Simulation summary

Compound & Symmetry & System & Theory & Remark & Result \\
\hline
AgGaSeTe & Cc & P = 6 GPa & HSE06 hybrid DFT & - & a-axis lattice constant 8.537 Å; lattice parameter b 8.532 Å; unit-cell parameter c 6.905 Å; crystal density 6.295 g/cc; nearest-neighbor distance averaged over all atoms 2.468 Å; min. Ga–1NN distance 2.377 Å \\
CdHgSe2 & P3m1 & - & GGA-PBEsol & without LO-TO splitting & highest Γ-point phonon frequency 185 1/cm \\